Computed values

When Re diffusing by the vacancy mechanism in ZrC (space group Fm3̄m) (replacing zirconium, with a zirconium-site vacancy as its partner) is calculated with PBEsol on r2SCAN geometries (remark: not checked against measurements), the solute–vacancy binding energy (positive = attractive) is 1.26 eV.